In3GaN4 (P3m1), C substituting for N (site 2 of 4), 1 in 16 | r2SCAN | substitutional energy 3.18 eV